First-principles data

| crystal | system | method | remark | result |
|---|---|---|---|---|
| interstitially incorporated Pt in amorphous Ti₃₇Al₂₇C₃₆ | relaxed from the largest voids, mean over sites | r2SCAN | this method missed its lab check; a learned potential made the glass; an estimate, as the glass settled further at some sites; single hops understate the barrier to diffusion | solution energy at the easiest hop's saddle (against bulk Pt) -0.72 eV |
| interstitially incorporated Zn in amorphous Ru₈₀P₂₀ | relaxed from the largest voids, mean over sites | RPBE on r²SCAN geometries | not checked against measurements; a learned potential made the glass; some hops end in hardly any well | solution energy at the easiest hop's saddle (against bulk Zn) 1.72 eV |
| interstitially incorporated Ru in amorphous W₂N | relaxed from the largest voids, mean over sites | r2SCAN | this method missed its lab check; a learned potential made the glass; a lower path may be missing; an estimate, as the glass settled further at some sites; single hops understate the barrier to diffusion | solution energy at the easiest hop's saddle (against bulk Ru) 2.21 eV |
| interstitially incorporated Pd in amorphous Ru₇₀Ta₃₀ | relaxed from the largest voids, mean over sites | RPBE on r²SCAN geometries | not checked against measurements; a learned potential made the glass; some hops end in hardly any well | solution energy at the easiest hop's saddle (against bulk Pd) 1.89 eV |
| interstitially incorporated Nb in amorphous Ru₈₀P₂₀ | relaxed from the largest voids, mean over sites | RPBE on r²SCAN geometries | not checked against measurements; a learned potential made the glass; other atoms move most in some hops | solution energy at the easiest hop's saddle (against bulk Nb) 1.04 eV |
| interstitially incorporated Sn in amorphous NbN | relaxed from the largest voids, mean over sites | RPBE on r²SCAN geometries | the same calculation in r2SCAN missed its lab check; a learned potential made the glass; an estimate, as the glass settled further at some sites; the glass settled further at some sites; single hops understate the barrier to diffusion | solution energy at the easiest hop's saddle (against bulk Sn) 3.92 eV |
| an extra Na atom in amorphous Ru70Ta30 | relaxed from the largest voids, mean over sites | PBEsol on r²SCAN geometries | not checked against measurements; a learned potential made the glass; some hops end in hardly any well; a lower path may be missing | solution energy at the easiest hop's saddle (against bulk Na) 4.64 eV |
| interstitially incorporated In in amorphous Ta₄₀W₃₅Si₂₅ | relaxed from the largest voids, mean over sites | PBEsol on r²SCAN geometries | the same calculation in r2SCAN missed its lab check; a learned potential made the glass; some hops end in hardly any well; an estimate, as the glass settled further at some sites; single hops understate the barrier to diffusion | solution energy at the easiest hop's saddle (against bulk In) 3.57 eV |